formula	symmetry	system	method	remark	ΔE_sub [eV]
ilmenite TiMgO₃	-	Ru_Mg defect, 1/8 substitution	SevenNet-0+D3(BJ) (machine-learned potential)	-	5.9
plumboselite (Pb3SeO5)	Cmc21	Te substituting for Se, 1 in 4	rVV10	-	-0.3
stannite Cu2ZnSiTe4	I-42m	In substituting for Si, 1 in 4	PBEsol	-	-0.5
Bi₂MgO₆	P4₂/mnm, no. 136	Sb_Bi defect, 1/8 substitution	PBEsol	-	-2.1
Al₃Ni₅	Cmmm, no. 65	Pt_Ni defect (next to 6 Al and 7 Ni), 1/20 substitution	PET-OMat-S (machine-learned potential)	-	-0.6
Ba2ZnSi2O7	C2/c	S substituting for O (site 4 of 4), 1 in 14	HSE06	-	3.1
Zr₃GeO₈	Fmm2, no. 42	P_O defect (3-fold site), 1/16 substitution	MACE-MPA-0+D3(BJ) (machine-learned potential)	-	7.3
CuTiZr	P4/nmm, no. 129	vanadium incorporated on the Ti sublattice, 1/8 substitution	PBEsol	-	0.6
alpha-P3N5	C2/c	Se substituting for N (site 3 of 3), 1 in 30	MS2	doubtful: it includes the strain energy of another functional's geometry	4.7
TiFe₂O₅	C2/c, no. 15	vanadium incorporated on the Ti sublattice, 1/4 substitution	r2SCAN+rVV10	-	2.1
Zn₃CdS₄	P4̄m2, no. 115	Sb_Zn defect (site 1 of 2), 1/12 substitution	HSE06	doubtful: it includes the strain energy of another functional's geometry	3.9
NbZrPb₂O₆	R3m, no. 160	Bi_Pb defect (site 1 of 2), 1/8 substitution	HSE06	doubtful: a missing or small moment may come from starting with too little spin, or none	0.2
Al₃GaAs₂Sb₂	P4̄m2, no. 115	Zn_Ga defect, 1/4 substitution	PBEsol	-	0.5
InPd₇	Fm3̄m, no. 225	Ag_In defect, 1/4 substitution	optB88-vdW	doubtful: it includes the strain energy of another functional's geometry	1.7
Pt4Pd3Al	C2/m	Cd substituting for Al, 1 in 4	MS0	doubtful: it includes the strain energy of another functional's geometry	2.7
Rh	-	Ir_Rh defect, 1/27 substitution	r2SCAN	-	-0.1
Al₃Ga₂In₃As₈	Cm, no. 8	B_Al defect (site 1 of 3), 1/9 substitution	r2SCAN	-	2.1
cubic CdRbF₃	-	In_Cd defect, 1/7 substitution	HSE06	doubtful: it includes the strain energy of another functional's geometry	0.8
WAs2	C2/m	Hf substituting for W, 1 in 12	PET-OMAD-S (machine-learned potential)	-	-2.0
Co₂Y₅Si	Fmmm, no. 69	Zn_Co defect (site 1 of 2), 1/8 substitution	MACE-MPA-0 (machine-learned potential)	doubtful: it relaxed to a cell whose proportions differ from the given one's by over 8%	-0.1
SrLuCuSe3	Cmcm	Te substituting for Se (5-fold site), 1 in 18	AM05	doubtful: it includes the strain energy of another functional's geometry	0.9
Ti3S5Te	P3m1	Sb substituting for Te, 1 in 4	HSE06+D3(BJ)	-	0.9
RbCl	R3m, no. 160	Br_Cl defect (site 2 of 2), 1/14 substitution	MACE-MPA-0 (machine-learned potential)	-	0.3
MoNbSe₃Te	P3̄m1, no. 164	As_Se defect (site 3 of 3), 1/18 substitution	PET-OMat-S (machine-learned potential)	doubtful: it includes the strain energy of another functional's geometry	1.1
HgMg₃S₄	P4̄3m, no. 215	Na_Mg defect, 1/12 substitution	PBEsol	-	2.6
Ba2In2O5	Ima2	Pb substituting for In (6-fold site), 1 in 8	HSE06	doubtful	2.5
AlZr₃C₂ MAX phase	P6₃/mmc, no. 194	Sn_Zr defect (6-fold site), 1/18 substitution	r2SCAN+SOC	-	6.0
B-type Y₂O₃	-	Se_O defect (site 5 of 5), 1/18 substitution	optB88-vdW	doubtful: it includes the strain energy of another functional's geometry	4.8
Hf₂Sc₃Sb₃	P6₃/mcm, no. 193	Ge_Sb defect, 1/12 substitution	r2SCAN	-	0.1
4Hb-TaSe2	P63/mmc	Cl substituting for Se (site 1 of 2), 1 in 24	HSE06+D3(BJ)	-	-0.4
ZnCdGe₂As₄	I4̄, no. 82	Si_Ge defect (site 2 of 2), 1/8 substitution	PBEsol	-	-0.1
Zr₂Hf₄CN₅	C2/m, no. 12	P_N defect (site 2 of 3), 1/15 substitution	LDA	doubtful: it includes the strain energy of another functional's geometry	4.4